RPBE gives YTaO4(100) [P21] (10.3 Å film) an electron affinity of 3.31 eV.

PBEsol gives KNa2SbS4(001) [I-42m] (3.9 Å film) an electron affinity of 3.82 eV.

PBE predicts that β-Ge3N4(0001) (6.2 Å film) has an electron affinity of 5.06 eV.

LDA predicts that a sheet of CdCl2 has an electron affinity of 4.25 eV.